Calculated properties

Fm$\bar{3}$m SrF$_2$(110) on Im$\bar{3}$ IrP$_3$(110) | r²SCAN+rVV10 with HSE06 band edges | valence band discontinuity ΔE$_v$ (positive if higher in the film): -6.26 eV | conduction band discontinuity ΔE$_c$ (positive if higher in the film): 2.12 eV
Fm$\bar{3}$m CsF(100) on R$\bar{3}$m LiRhO$_2$(10$\bar{1}$4) | r²SCAN+rVV10 with HSE06 band edges | valence band discontinuity ΔE$_v$ (positive if higher in the film): -3.50 eV | conduction band discontinuity ΔE$_c$ (positive if higher in the film): 0.465 eV
I4/mmm KAgO(101) on P6$_3$/mmc WS$_2$(0001) | r²SCAN+rVV10 with HSE06 band edges | valence band discontinuity ΔE$_v$ (positive if higher in the film): 0.522 eV | conduction band discontinuity ΔE$_c$ (positive if higher in the film): 1.98 eV
Fm-3m NaI(110) on P42/mnm TiO2(110), fit 2 | r²SCAN+rVV10 with HSE06 band edges | valence band discontinuity ΔE$_v$ (positive if higher in the film): 1.22 eV | conduction band discontinuity ΔE$_c$ (positive if higher in the film): 2.31 eV